Simulation summary

| formula | system | method | remark | gas-phase electronic part of the Gibbs energy barrier at 25 °C [kJ/mol] | continuum solvation part of the Gibbs energy barrier at 25 °C [kJ/mol] | zero-point part of the Gibbs energy barrier at 25 °C [kJ/mol] | thermal enthalpy part of the Gibbs energy barrier at 25 °C [kJ/mol] | entropic (-TΔS) part of the Gibbs energy barrier at 25 °C [kJ/mol] |
|---|---|---|---|---|---|---|---|---|
| aqueous cleavage of the Al-O bond of [Al(OH)3-OSi(OH)3]⁻ (a cluster model of a silicate of Al) by acid hydrolysis with H3O⁺ | explicit solvation by 3 extra waters, 1 molar etchant, hydrolytic mechanism | ωB97M-V/SMD//B3LYP-D4 | this method missed its lab check; the metal has fewer neighbors than in many solids, so may react far more easily than its film; the metal may hold too few waters; ωB97M-V's barriers on metals are below measured ones; forms with a further bridge, which can be much lower, were left out | 73.1 | -28.4 | -3.0 | -1.4 | 2.8 |
| the aqueous cleavage of the Si-Si bond of Si(SiH3)2(OH)-SiH3 (a cluster model of silicon) by water (helped by HF) | 3 further explicit waters, etchant at 1 mol/L, associative path | ωB97M-V/SMD//B3LYP-D4 | this method missed its lab check | 125.6 | -59.4 | 3.4 | -3.0 | 59.0 |
| Si-N cleavage reaction in silicon nitride wet etching by aqueous HF2⁻ (model cluster Si(NH2)2F-NHSiH3) | 3 extra explicit H2O, [etchant] = 1 M, associative pathway | ωB97M-V/SMD//B3LYP-D4 | this method missed its lab check; probably overstates the barrier, as another protonated group would leave first; another path, with a much lower barrier, may be taken instead; ωB97M-V's Si-N barriers are far below those from measured etch rates | 21.1 | 25.6 | -3.4 | -4.0 | 13.3 |
| wet-etch reaction in which aqueous HF2⁻ breaks the Ge-Ge bond of germanium modeled as a Ge(OH)3-GeH3 cluster | 3 extra explicit H2O, [etchant] = 1 M, associative pathway | ωB97M-V/SMD//B3LYP-D4 | this method missed its lab check; ωB97M-V's barriers for Ge and SiGe are far above those from measured etch rates | -21.3 | 92.3 | 7.1 | -3.2 | 60.6 |
| aqueous Si(OSiH3)F2-OSiH3 + HF reaction (Si–O cleavage, SiO2 cluster model) | 2 extra explicit H2O, [etchant] = 1 M, associative pathway | ωB97M-V/SMD//B3LYP-D4 | this method missed its lab check; rough, as its top isn't a saddle | -6.0 | -27.4 | 16.4 | -5.6 | 65.1 |
| the aqueous oxidation of the Si-H bond of Si(OSiH3)(SiH3)2-H (a cluster model of silicon's native oxide) by peracetic acid | 3 further explicit waters, etchant at 1 mol/L, multistep oxidation | ωB97M-V/SMD//B3LYP-D4 | this method missed its lab check | 93.8 | -47.9 | 1.7 | -2.0 | 60.4 |
| wet-etch step in which aqueous HF2⁻ cleaves the SiC or SiCO model cluster SiF3-CH(SiH3)2 at the Si-C bond | 3 extra explicit H2O, [etchant] = 1 M, associative pathway | ωB97M-V/SMD//B3LYP-D4 | this method missed its lab check | 183.9 | -81.7 | -6.8 | -4.1 | 11.7 |
| wet-etch step in which aqueous HF2⁻ cleaves the SiC or SiCO model cluster Si(OH)2F-CH2SiH3 at the Si-C bond | 3 extra explicit H2O, [etchant] = 1 M, associative pathway | ωB97M-V/SMD//B3LYP-D4 | this method missed its lab check | 56.4 | 22.4 | 3.5 | 1.1 | 51.6 |